crystal  case  method  remark  result
bare monoclinic HfO2(001)  surface Hf atom (bonded to 4 O, and to O and C of the adsorbate; 0.7 Å below the adsorbate-free surface's top heavy atom) beside reacted AlMe2(OiPr) (split into C4H10AlO (on Hf and O) and CH3 (on Hf)), coverage 0.95 per nm²  HSE06 ΔSCF on r2SCAN+rVV10 geometries  its lab check passed, but had no case like this; the surface is metastable, as it has a lower form; other products may be lower; less sure for a transition metal in a compound  Hf 4f7/2 CLS relative to the substrate component 0.04 eV
dissociation of adsorbed Pt(CH2CHCH2)2 into adsorbed Pt(CH2CHCH2)(CH2CHCH) and adsorbed H on the Si-terminated (011) surface of PtSi (b < a < c setting) precovered with 17.7 Pt per nm²  simulation cell of 1.58 nm² in the surface plane  optB88-vdW//rev-vdW-DF2  the same calculation in rev-vdW-DF2 missed its lab check on clean surfaces' barriers; DFT didn't follow the whole path; it binds differently on the clean surface  coverage-induced shift of the transition-state energy from its clean-surface value, both relative to the gas phase 0.95 eV
CH3O adsorbed on Ru(0001) precovered with 0.6 cymene per nm²  1.59 nm² cell, cymene: p-cymene  rev-vdW-DF2  -  q_Bader(ads) -0.49 e; change in work function due to adsorption -0.27 eV; upper end of the adsorbate's harmonic vibrational spectrum 3006 1/cm
gaseous SnEt  name: ethyltin  binary-encounter-Bethe (BEB) theory on G0W0 levels//ωB97X-D3(BJ)  not checked against measurements  peak position of the electron-impact ionization cross section 56 eV